Crystal, Symmetry, System, Method, Result
cesium yttrium bismuth sulfide (Cs₂YBiS₄), P2/m, -, PBEsol, formation enthalpy -1.4 eV atom⁻¹
ordered Sn₀.₈Ge₀.₂Te, I4, "+3% (001) biaxial strain, out-of-plane dimension fixed", r2SCAN, directionally averaged hole effective mass (harmonic mean) 0.153 m₀; E_strained − E_unstrained 19.29 meV atom⁻¹; ⟨σ_∥⟩ (tension positive) 3.032 GPa